{"formula": "underdense amorphous InGaZnO4 of density 4.75 g/cm³", "case": "In atom (bonded to 5 O; 2.95 Å from the defect) at interstitial H (charge +1; as a hydroxyl; nearest metals Ga at 2.5 Å, In at 2.8 Å, In at 2.9 Å, In at 3.0 Å and In at 3.0 Å)", "xc": "DFT-r2SCAN", "remark": "not checked against measurements; a learned potential made the glass; includes a lasting rearrangement of the glass; without the cell's charged background, about 0.2 eV higher per unit of positive charge; with the core hole its sign may differ", "initial-state chemical shift of the In 1s binding energy from its mean in the defect-free film [eV]": -0.25, "initial-state chemical shift of the In 1s XPS binding energy from the same atom's defect-free value [eV]": 0.31}
{"formula": "sinoite (N2OSi2)", "case": "P–H complex (P(Si)–H(i)), charge +1, spin 1/2, about C1 symmetry, nucleus: O with 1 P at 1.55 Å and 1 Si at 1.68 Å, 2.4 Å from the atom with the most spin", "xc": "DFT-HSE06", "remark": "this charge is never the stable one", "¹⁷O Fermi contact term [MHz]": -15.8, "¹⁷O anisotropic hfi parameter (A∥ − a)/2 [MHz]": -3.96, "¹⁷O quadrupole coupling constant [MHz]": -7.71, "asymmetry of the EFG tensor": 0.11, "spin density integrated over the atom's Voronoi cell [electrons]": 0.022, "Ns↑ − Ns↓ in the atom's PAW sphere [electrons]": 0.002}
{"formula": "MgCd", "sg": "Pmma", "case": "r2SCAN structure, axes b < a < c", "xc": "r2SCAN + spin-orbit coupling + Boltzmann transport with a constant mean free path", "remark": "the same calculation in r2SCAN missed its lab check", "apparent carrier conc. n_Hall at 295 K (from magnitude of avg. RH) [×10²² cm⁻³]": 3.31, "Hall mobility μH at 295 K per nanometer of mean free path [cm²/Vs]": 1.44}
{"formula": "gas-phase ion-pair formation e⁻ + SiMe2Cl2 → SiMe2Cl⁺ + Cl⁻ + e⁻", "xc": "ωB97M-V//ωB97X-D3(BJ)", "remark": "not checked against measurements", "0 K thermochemical limit for the reaction [eV]": 8.01}
{"formula": "O-vacancy defect near the interface of an amorphous SiO2 film on amorphous InGaZnO4", "case": "a-SiO2 side, 4.3 Å from interface 2, site with 2 Si nearest neighbors", "xc": "DFT-HSE06", "remark": "one site in one model; a metastable level; not converged with the cell's size; this method missed its lab check; includes rebonding", "ΔQ (+1/0) [amu^½ Å]": 19.3}
{"formula": "an extra Na atom in amorphous InGaZnO4", "case": "Fermi level at mid-gap", "xc": "DFT-r2SCAN", "remark": "not checked against measurements; a learned potential made the glass", "minimum-energy charge state q [e]": 1}
{"formula": "an isolated pair of neutral Cl and W atoms", "case": "lowest electronic state found, spin-unrestricted", "xc": "scalar-relativistic r2SCAN", "expectation value of S² at a separation of 0.3 Å": 3.76, "expectation value of S² at a separation of 0.35 Å": 3.76, "expectation value of S² at a separation of 0.4 Å": 0.77, "expectation value of S² at a separation of 0.45 Å": 0.76, "expectation value of S² at a separation of 0.5 Å": 0.76, "expectation value of S² at a separation of 0.6 Å": 3.75}
{"formula": "CF/fluorinated m-HfO2(-111) (18.3 F nm⁻²)", "case": "coverage 0.76 per nm², reacted: CF2 (with F from the surface, on Hf)", "xc": "rev-vdW-DF2//r2SCAN+rVV10", "remark": "not checked against measurements; the surface is metastable, as it has a lower form; other products may be lower", "reaction energy for chemisorption from the gas, with reaction at the surface (negative = exothermic) [eV]": -1.26}
{"formula": "bond breaking in a free PbS molecule to give neutral Pb and S atoms", "xc": "CCSD(T)//ωB97X-D3(BJ)", "remark": "not checked against measurements; an atom's spin-orbit lowering may be too small", "bond dissociation energy at 0 K [eV]": 3.81}
{"formula": "a-Al2O3 (7.2 OH/nm²)", "case": "reaction [C6H13S]* + Mo(CO)6 → [C6H13S]Mo(CO)5* + CO at a full inhibitor layer of hexanethiol (bound by HexSH + OH* → C6H13S* + H2O; 4.5 per nm²), less one molecule per cell,, 1.11 nm² slab cell, gas phase at 10 Pa", "xc": "transition-state theory on rev-vdW-DF2//r2SCAN+rVV10", "remark": "not checked against measurements; one patch of a glass that a learned potential made; the slab has a lower form; with estimated vibrations", "activation energy for reaction out of the adsorbed state from the Arrhenius equation at 250 °C [eV]": 2.57, "log10 of the rate constant from the adsorbed state in s⁻¹ at 250 °C": -12.5, "log10(k_−1/s⁻¹) for the reverse step at 250 °C": 4.0, "lg of the reactive collision probability at the surface at 250 °C": -25.6}
{"formula": "gas-phase dissociation nPrCHO → CH2CH2CHO + CH3", "case": "parent molecule: butanal", "xc": "ωB97M-V//ωB97X-D3(BJ)", "remark": "not checked against measurements", "bond dissociation energy at 0 K [eV]": 3.78}
{"formula": "crystalline SiO2 in the α-cristobalite form, (101) face, with 4.9 F atoms/nm²", "case": "etch step (*O)2SiF2 + HF(g) + H2O(g) → (*O)SiF3 + *OH + H2O(g) (HF breaking the Si-O back bond, with H2O as the proton's relay; once the site has reacted with 1 HF), lateral cell area of 1.63 nm²", "xc": "rev-vdW-DF2//r2SCAN+rVV10", "remark": "r2SCAN+rVV10 missed its lab check on barriers", "ΔE‡ relative to the adsorbed state [eV]": 0.65, "energy of the TS referenced to the separated reactants [eV]": -0.14, "activation energy of the reverse reaction, measured from the adsorbed products [eV]": 0.49}